At the DFT-LDA level, a nanosheet of SnPtS₄ (C2/m, no. 12) (number of layers: 2) shows an electron band mass of 0.56 m_e. According to PBE+D3(BJ), gold monoiodide (P4₂/ncm, no. 138) has an electron band mass of 0.52 m_e. At the PBE+D3(BJ) level, ordered MoSe₁.₅Te₀.₅ (Pmc2₁, no. 26) (remark: doubtful) shows an electron band mass of 0.52 m_e. At the DFT (PBEsol) level, ordered Cd₀.₂Mg₀.₅Hg₀.₃S₀.₈Te₀.₁Se₀.₁ (Pm, no. 6) shows an electron band mass of 0.13 m_e. At the DFT (PBEsol) level, ordered Mg₀.₅Zn₀.₅SnO₃ (R3, no. 146) shows an electron band mass of 0.24 m_e. According to DFT (PBEsol), ordered Rb₀.₇₅Na₀.₂₅LiO (Pm, no. 6) has an electron band mass of 0.41 m_e. At the PBE+D3 level, a nanosheet of SrFI (P4/nmm, no. 129) (number of layers: 2) shows an electron band mass of 0.36 m_e. According to rev-vdW-DF2, InGaAl₄As₆ (C222, no. 21) has an electron band mass of 0.07 m_e.